DFT results

PBE run on Rh2Cu3Al5 (010) surface in Cm, monoclinic, d_slab = 4.1 Å finished: surface energy = 1.44 J/m²